Calculated properties

At the r2SCAN+rVV10 level, CuMnTe4 (space group P21/c) shows a states at the Fermi level of 0.33 per eV per atom.
At the DFT (r2SCAN) level, ScTiAu4Al2 (space group P4/mmm) shows a states at the Fermi level of 0.31 per eV per atom.
At the DFT (r2SCAN) level, MnAgZn6 (space group P4/mmm) shows a states at the Fermi level of 0.28 per eV per atom.
At the DFT (r2SCAN) level, Ni12AlSb3 (space group P4/mmm) shows a states at the Fermi level of 0.54 per eV per atom.
According to DFT (r2SCAN), CoSnSb (space group F-43m) has a states at the Fermi level of 0.51 per eV per atom.
According to r2SCAN+rVV10, BaRhIrSb2 (space group I-4m2) has a states at the Fermi level of 0.52 per eV per atom.
At the DFT (r2SCAN) level, Sr2CuIn3 (space group Cm) shows a states at the Fermi level of 0.60 per eV per atom.
According to DFT (r2SCAN), Sr2Ir4SbAs3 (space group P-4m2) has a states at the Fermi level of 0.42 per eV per atom.
At the DFT (r2SCAN) level, Zr4CoAl (space group I422) shows a states at the Fermi level of 0.94 per eV per atom.
At the DFT (r2SCAN) level, Ca2Au3Zn (space group Pmm2) shows a states at the Fermi level of 0.46 per eV per atom.
According to DFT (r2SCAN), UMo6S8 (space group R-3) has a states at the Fermi level of 0.42 per eV per atom.
At the DFT (r2SCAN) level, ordered In0.5Ga0.5Sn2 (space group Immm) shows a states at the Fermi level of 0.43 per eV per atom.
According to DFT (r2SCAN), SrPt2Ga (space group R-3m) has a states at the Fermi level of 0.38 per eV per atom.
According to DFT (r2SCAN), Pt12Cu3Ga (space group P4/mmm) has a states at the Fermi level of 0.80 per eV per atom.
At the DFT (r2SCAN) level, Pd15PtZn4 (space group P4/mmm) shows a states at the Fermi level of 1.20 per eV per atom.
At the DFT (r2SCAN) level, Sr2Ni2Cu15 (space group R-3m) shows a states at the Fermi level of 0.39 per eV per atom.
At the DFT (r2SCAN) level, NiPd4Au (space group Pmmm) shows a states at the Fermi level of 0.90 per eV per atom.
According to r2SCAN+U+rVV10, KCuPuBr6 (space group C2/c) has a states at the Fermi level of 0.57 per eV per atom.
According to DFT (r2SCAN), YAuIn5 (space group P4/mmm) has a states at the Fermi level of 0.36 per eV per atom.
At the DFT (r2SCAN) level, Sc3Fe2Ga6 (space group Pnma) shows a states at the Fermi level of 0.45 per eV per atom.
At the DFT (r2SCAN) level, ScPtSi (space group P-62m) shows a states at the Fermi level of 0.39 per eV per atom.
At the DFT (r2SCAN) level, HfZr2AgN (space group P4/mmm) shows a states at the Fermi level of 0.46 per eV per atom.
According to DFT (r2SCAN), ScNi2Al5 (space group Immm) has a states at the Fermi level of 0.29 per eV per atom.
At the DFT (r2SCAN) level, YRhZn (space group P-62m) shows a states at the Fermi level of 0.46 per eV per atom.